Simulation summary

compound & system & functional & result \\
\hline
the transition state of the gas-phase protolysis MoCl5 + CH3CH2OH → Mo(CH3CH2O)Cl4 + HCl & doublet path & ωB97X-D3(BJ) & interatomic distance R(Mo-Cl) of the cleaving bond 2.66 Å; MBO of the breaking Mo–Cl bond 0.55; interatomic distance R(H-O) of the cleaving bond 1.32 Å; MBO of the breaking H–O bond 0.29; bond-forming Mo···O distance 1.95 Å; Mayer bond order between the bond-forming Mo and O atoms 0.73 \\
the reactant complex of the gas-phase protolysis MoCp2Cl2 + HI → MoCp2ClI + HCl & singlet & ωB97X-D3(BJ) & Mo–Cl distance (bond broken in the reaction) 2.45 Å; Mayer bond order (MBO) of the Mo–Cl bond cleaved during the reaction 0.82; H–I distance (bond broken in the reaction) 1.66 Å; Mayer bond order (MBO) of the H–I bond cleaved during the reaction 0.84; Mo–I distance (bond formed in the reaction) 4.54 Å; MBO of the Mo–I bond that forms in the reaction 0.02 \\
gas-phase ligand exchange MoCp2Cl2 + AlCl3 → MoCpCl3 + AlCpCl2 & - & ωB97X-D3(BJ) & d(Mo–Cl) of the new bond in the first product 2.31 Å; Mayer bond order of the new Mo-Cl bond in the first product 1.04; Hirshfeld atomic charge of molybdenum in product 1 0.55 e; Al-C bond length in the second product (bond formed by the reaction) 2.19 Å; Mayer bond order of the new Al-C bond in the second product 2.18; Hirshfeld (stockholder) charge on the second product's Al atom 0.46 e \\